At the r2SCAN meta-GGA level, a regular C-C bond with added 2 H near the interface of SiO2 on the polar faces of 4H-SiC (model 4) (1.1 Å into the 4H-SiC from its (0001) silicon-face interface with SiO₂ (interface 1)) (remark: one site in one model; a metastable level in HSE06; the same calculation in HSE06 missed its lab check) shows a -1/-2 CTL referenced to the 4H-SiC VBM of 2.22 eV.